First-principles data

Within r²SCAN, PbZnSnTe3 in Imm2 is found to have a lowest zone-center optical phonon frequency (negative if imaginary) of -93.57 cm^-1.

Within WC, L12 Au3Cu ([110], [001] shear strain component = +1.2%) is found to have an E_strain of 0.264 meV/atom and a shear stress component of 0.505 GPa.

Within r²SCAN, Sc6Co3InGa2 in Cmmm (remark: doubtful) is found to have a mean atomic volume of 17.9 Å³/atom.

Within revTPSS, CdInSbSe in R3m (remark: doubtful: it includes the strain energy of another functional's geometry) is found to have an E_form of -0.26 eV/atom.

ZrIr5P in P4/mmm was studied in GGA-PBEsol, where its mean atomic volume equals 14.8 Å³/atom.

ZrTiZn4 in F-43m ((001)-plane biaxial strain: +2.25%, cell clamped out of plane) was studied in PBEsol+DMFT, where its largest screened d-shell local moment in the paramagnetic phase equals 1.183 μ_B, its maximum instantaneous local moment of a d shell equals 2.000 μ_B and its mass enhancement m*/m equals 1.731.

Y2ZnNi3 in R-3m was studied in PET-OMat-S (machine-learned potential), where its mean atomic volume equals 16.2 Å³/atom.

Within r²SCAN, Na2InGaS4 in I-4 is found to have a mean atomic volume of 24.6 Å³/atom.

Within GGA-PBEsol, Hf2Zr3Cu in P4/mmm is found to have a lowest zone-center optical phonon frequency (negative if imaginary) of 53.96 cm^-1, a phonon contribution to the basal-plane electrical resistivity at 300 K of 47.84 micro-ohm cm, a phonon-limited resistivity along the c axis at 300 K of 89.76 micro-ohm cm, an EPC constant λ of 0.830 and a mean free path le of conduction electrons at 300 K of 2.292 nm.

Sn5SSe2Te2 in R3m was studied in LDA, where its calculated band-gap energy equals 0.00 eV.

La2IrTe in R-3m was studied in HSE03 (remark: without LO-TO splitting), where its highest Γ-point phonon frequency equals 152 cm^-1.

Experimentally, unstrained Au (Fm-3m) has a band gap of 0 eV (a metal, no gap). Within LDA, Au in Fm-3m (+1.5% uniaxial strain along [111], other dimensions held) is found to have a calculated band-gap energy of 0.00 eV.

SSe2 in P41212 was studied in GGA-PBEsol, where its mean atomic volume equals 25.3 Å³/atom.

When ZrGeO4 (I41/a) is measured, the bulk modulus is 238 GPa. zirconium germanate (ZrGeO4) in I-4m2 was studied in PET-OMat-S+D3(BJ) (machine-learned potential), where its bulk modulus K equals 174 GPa.

Sc2Zn in I4/mmm (on the lattice of Hf2Zn) was studied in GGA-PBEsol, where its electronic density of states near the Fermi level (within about 0.2 eV) equals 1.419 states/eV per atom, its average vF equals 1.835 10⁵ m/s, its polarization-averaged intraband plasma energy equals 2.796 eV, its intraband plasma frequency ωp (E ∥ ab) equals 2.745 eV, its c-axis Drude plasma frequency equals 2.894 eV and its orientationally averaged ρλ figure of merit equals 14.01 10⁻¹⁶ Ω m².

Sr2AlO3H in I4mm (biaxial ε∥ = -1.5%, (110) plane) was studied in r²SCAN, where its unit-cell parameter a equals 3.736 Å, its c-axis lattice parameter equals 12.65 Å, its ρ_calc equals 4.728 g/cc, its mean distance to the closest neighbouring atom equals 2.109 Å, its shortest Sr–neighbor distance in the first coordination shell equals 2.465 Å and its distance from Sr to its farthest first-shell neighbor equals 2.693 Å.